DFT results

compound	case	functional	remark	segregation energy from the same defect in bulk Si (negative if bound) [eV]
diffusion of the pair of substitutional As and a vacancy on Si sites along the Σ5 (001) twist grain boundary in diamond-cubic Si	charge 0	hybrid DFT (HSE06)	not checked against measurements	-2.15